{"formula": "O vacancy in an a-HfO2 stack contacted on both sides by TiN(001) electrodes", "case": "within the amorphous HfO2 layer, d = 7.0 Å from the electrode's outermost plane, interface 1, 3 Hf neighbours, 8.6×10¹³ cm^-2", "xc": "LAK", "remark": "one site in one model; includes a wider rearrangement of the stack; not checked against measurements", "defect formation energy, E_F set by the metal electrode, μ from the total energy of the O2 molecule [eV]": 6.69, "ΔE_scav for O from this site to an interstitial position in the bulk-like part of the electrode (< 0 favourable) [eV]": 8.59, "O scavenging energy, site to pre-existing electrode N vacancy (negative if favorable) [eV]": 2.17, "segregation energy of this site's O to the nearer interface (negative = segregation favored) [eV]": 2.44}
{"formula": "O interstitial in a TiN(001)/monoclinic ZrO2(010)/TiN(001) stack containing 5.5 additional O per nm²", "case": "in monoclinic ZrO2, 8.1 Å from the outermost electrode plane at interface 1, 9.2×10¹³ cm⁻²", "xc": "HSE", "remark": "one site in one model; a lone defect's would differ; only one void was searched; not checked against measurements", "defect formation energy, E_F set by the metal electrode, μ from the total energy of the O2 molecule [eV]": -0.56}
{"formula": "interstitial N in a stack of amorphous HfO2 between TaN(001) electrodes", "case": "2.1 Å from the electrode's outer plane at interface 1, 8.0×10¹³ per cm²", "xc": "GGA-PBEsol", "remark": "one site in one model; not checked against measurements", "defect formation energy, E_F set by the metal electrode, μ from the total energy of the N2 molecule [eV]": -2.84}
{"formula": "oxygen vacancy in an orthorhombic Hf0.5Zr0.5O2 capacitor with TiN(111) electrodes and 5.6 additional oxygen atoms per nm²", "case": "3.8 Å from the surface atomic plane of the electrode at interface 2, on an orthorhombic Hf0.5Zr0.5O2 site coordinated to 1 Hf and 2 Zr, areal concentration 6.3×10¹³ cm⁻²", "xc": "r²SCAN", "remark": "one site in one model; not checked against measurements", "defect formation energy, E_F set by the metal electrode, μ from the total energy of the O2 molecule [eV]": 6.10, "ΔE_scav for O from this site to an interstitial position in the bulk-like part of the electrode (< 0 favourable) [eV]": 7.23, "O scavenging energy, site to pre-existing electrode N vacancy (negative if favorable) [eV]": 1.17, "segregation energy of this site's O to the nearer interface (negative = segregation favored) [eV]": 2.27}
{"formula": "H substituting for O in a stack of amorphous Al2O3 sandwiched between Mo(110) electrodes, with 6.2 nm⁻² of excess O", "case": "1.0 angstrom from the electrode's outer atomic plane at interface no. 1, bonding partners 1 Al and 3 Mo, 8.9×10¹³ per square centimetre", "xc": "r²SCAN", "remark": "one site in one model; not checked against measurements", "E_f at the electrode's E_F (H2 and O2 molecule references) [eV]": 3.39}